DFT (r2SCAN) predicts that HfMnCo₂ in P4/mmm has a calculated band gap with spin-orbit coupling of 0.00 eV.